Simulation summary

* CaCd₂AsBi [#156]: PET-OMAD-S (machine-learned potential) wavenumber of the lowest-lying optical phonon at the Brillouin zone centre (negative if imaginary) 46.90 cm-1
* Al₂Au₂Th [#129], under biaxial strain of -1.5% in the (110) plane: DFT-r2SCAN volume per atom 19.8 Å³ per atom
* TaVRe2 [P2/m]: PET-MAD-S 1.6 (machine-learned potential) volume per atom 15.1 Å³ per atom
* Ge₅SiN₈ [#166], under biaxial strain of +2% in the (0001) plane: r2SCAN+rVV10 (remark: doubtful: it includes the strain energy of another functional's geometry) E_strain 13.09 meV per atom
* SbNbO₄ [#65]: DFT (LDA) (remark: doubtful) hole effective mass (harmonic mean over directions) 0.984 m₀
* Sn3Ge4Si3 [Cm]: MACE-MPA-0 (machine-learned potential) wavenumber of the lowest-lying optical phonon at the Brillouin zone centre (negative if imaginary) 53.88 cm-1
* Zn₃MgSe₄ [#221]: DFT-PBEsol density ρ 5.941 g/cm^3, average nearest-neighbor distance 2.656 Å, lattice constant a 5.312 Å, avg. NN distance at the Se site (6 neighbors) 2.656 Å
* GaIn₃N₃As [#156], under biaxial strain of -1% in the (112̄0) plane: DFT-PBEsol wavenumber of the lowest-lying optical phonon at the Brillouin zone centre (negative if imaginary) 25.33 cm-1
* Sn₅CdS₆ [#6], +1.5% biaxial strain parallel to (010), zero out-of-plane strain: r2SCAN+rVV10 average nearest-neighbor distance 2.620 Å, smallest first-neighbour distance of sulfur 2.563 Å, maximum first-shell bond length around sulfur 3.329 Å
* MnSbS3 [R-3], -0.8% biaxial strain in the (0001) plane: rVV10 net magnetic moment μ 0.00 μ_B/atom
* ZrTiN2 [R-3m]: revPBE electronic DOS in a window of about ±0.2 eV centered on the Fermi energy 0.389 states/eV per atom
* Nb₂TiS₄Se₂ [#164]: PBE+D3(BJ) density ρ 5.047 g/cm^3, average nearest-neighbor distance 2.476 Å, lattice constant a 3.370 Å, c-axis length 17.39 Å, avg. NN distance at the Nb site (6 neighbors) 2.530 Å
* 15R-SiC [R3m], +2.25% shear strain between [0001] and [11-20]: DFT-PBEsol hole effective mass (harmonic mean over directions) 0.645 m₀, E_strain 2.590 meV per atom, shear stress σs 3.560 GPa [experimental value: unstrained SiC (4H, P63mc): hole mass = 1 m_e (300 K)]
* SiGe [#156], at a pressure of 1 GPa: LAK volume per atom 21.9 Å³ per atom
* Fe6CoPt [P4/mmm], -3% uniaxial strain along [110], other dimensions held: DFT-PBE average nearest-neighbor distance 2.473 Å, smallest first-neighbour distance of cobalt 2.450 Å, maximum first-shell bond length around cobalt 2.450 Å
* ZrHf₅N₆ [#187], at a pressure of 16 GPa: WC electronic DOS in a window of about ±0.4 eV centered on the Fermi energy 0.239 states/eV per atom